Computed values

With B2GP-PLYP-D3(BJ)//ωB97X-D3(BJ), we obtain for the gas-phase dissociative electron attachment e⁻ + Hf(OMe)4(OH2) → Hf(OMe)3(OH2)⁻ (as loosely held pieces) + OCH3 (remark: not checked against measurements) a thermochemical threshold energy at 0 K of 4.85 eV.
Calculations on the gas-phase ion-pair formation e⁻ + NbCl4(NCO) → NbCl3(NCO)⁺ + Cl⁻ + e⁻ with r²SCAN-D4//ωB97X-D3(BJ) (remark: not checked against measurements) yield a thermochemical threshold energy at 0 K of 7.04 eV.